Simulation summary

NiCoS4 [P2_1/c], temperature: 300 | DFT (r2SCAN) | r2SCAN BTE 4ph share of heat-carrying phonon scattering at room temperature 8.3 % | phonon mean free path at 50% cumulative lattice thermal conductivity at room temperature (BTE, r2SCAN) 21.7 nm
Zr8Co2N [C2/m], temperature: 300 | DFT (r2SCAN) | r2SCAN BTE 4ph share of heat-carrying phonon scattering at room temperature 4.5 % | phonon mean free path at 50% cumulative lattice thermal conductivity at room temperature (BTE, r2SCAN) 22.3 nm